According to DFT-r2SCAN, MgCoSb (F-43m) has a density of 6.21 g/cm^3, a cohesive energy of 3.10 eV/atom and a Fermi-level density of states of 0.898 per eV per atom. According to DFT-r2SCAN, monoclinic AgO (C2, #5) has a density of 7.73 g/cm^3, a cohesive energy of 2.97 eV/atom and a Fermi-level density of states of 0.482 per eV per atom. When AgO (P21/c) is measured, the density is 7.5 g/cm³ (298 K). According to DFT-r2SCAN, LiCaPdGe (Pnma) has a density of 4.41 g/cm^3, a formation energy ΔEcp relative to the most competing phases of 126 meV per atom, a cohesive energy of 3.47 eV/atom and a Fermi-level density of states of 0.42 per eV per atom. At the DFT-r2SCAN level, Ti2BSb (P63/mmc) shows a density of 5.99 g/cm^3, a formation energy ΔEcp relative to the most competing phases of 184 meV per atom, a cohesive energy of 5.12 eV/atom and a Fermi-level density of states of 0.57 per eV per atom. At the r2SCAN+rVV10 level, lambda-Ta2O5 (Pbam) shows a density of 8.58 g/cm^3, a formation energy ΔEcp relative to the most competing phases of 27 meV per atom and a cohesive energy of 7.52 eV/atom. Measurements on Ta2O5 (phase not stated) find a density of 8.24 g/cm³ and a cohesive energy of 7.16 eV per atom (atomization enthalpy at 298 K, from measured heats, thermochemical cycle). At the DFT-r2SCAN level, BaAg3Sb2 (P-3m1) shows a density of 7.47 g/cm^3, a formation energy ΔEcp relative to the most competing phases of 81 meV per atom, a cohesive energy of 3.02 eV/atom and a Fermi-level density of states of 0.53 per eV per atom. At the r2SCAN+rVV10 level, rhombohedral RbZn4As3 (R-3m, #166) shows a density of 5.36 g/cm^3, a formation energy ΔEcp relative to the most competing phases of 23 meV per atom and a cohesive energy of 2.45 eV/atom. At the DFT-r2SCAN level, orthorhombic LiTlHfTe3 (Cmcm, #63) shows a density of 7.24 g/cm^3, a formation energy ΔEcp relative to the most competing phases of 26 meV per atom and a cohesive energy of 3.67 eV/atom.